{"compound": "tetragonal BaO2", "space_group": "I4/mmm", "system": "+2% uniaxial strain along [100]", "method": "HSE06", "computed direct band gap [eV]": 3.693}
{"compound": "tetragonal CaCl2 (calcium chloride)", "space_group": "P4_2/mnm", "method": "SCAN", "me* [m₀]": 0.88}
{"compound": "In4P3Cl3", "space_group": "P-1", "system": "+2% biaxial strain in the (001) plane", "method": "r2SCAN", "mean density of states in a window of roughly ±0.2 eV centred on EF [states/eV per atom]": 0.364}
{"compound": "cubic Ni (nickel)", "space_group": "Fm-3m", "method": "PBEsol", "K0 [GPa]": 236, "experiment": "bulk modulus = 183 GPa (fcc, polycrystal)"}